Calculations on the P-Ti pair (P_{Si}–Ti_{Hf}) in tetragonal HfSiO₄ (space group #141) (charge -1, Cs symmetry) with HSE06 at r2SCAN's lattice yield a mean P–O distance (defect P to 4 O neighbours) of 1.535 Å.